Simulation summary

## diffusion of the pair of substitutional S and a vacancy on Ni sites along the Σ5 (310)[001] symmetric tilt grain boundary in fluorite NiSi2
GGA-PBEsol results
remark: not checked against measurements; a path might leave an antisite behind; the defect's lowest form includes an antisite, and might come apart; a lower path may exist
migration barrier along the easiest direction, referenced to bulk: 0.32 eV
migration barrier in the easiest direction minus the bulk's, plus the segregation energy: -2.33 eV